{"formula": "trigonal La6ScGe2S14", "sg": "P3, no. 143", "xc": "r2SCAN", "remark": "metallic, and in good metals electrons carry most of the heat", "bulk over shear modulus": 2.07, "longitudinal sound speed [km/s]": 4.82, "transverse sound speed [km/s]": 2.61, "mean sound speed [km/s]": 2.92, "Debye temperature [K]": 301, "minimum lattice thermal conductivity [W/(m K)]": 0.67}
{"formula": "hexagonal Sc6AlAs2", "sg": "P-62m, no. 189", "xc": "r2SCAN", "remark": "metallic, and in good metals electrons carry most of the heat", "bulk over shear modulus": 1.65, "longitudinal sound speed [km/s]": 6.07, "transverse sound speed [km/s]": 3.52, "mean sound speed [km/s]": 3.91, "Debye temperature [K]": 421, "minimum lattice thermal conductivity [W/(m K)]": 0.96}